We ran optB88-vdW on hexagonal MoRu (space group No. 187) and found that its electronic density of states near the Fermi level (within about 0.2 eV) is 0.898 states/eV per atom and its average Fermi velocity is 5.223 10⁵ m/s.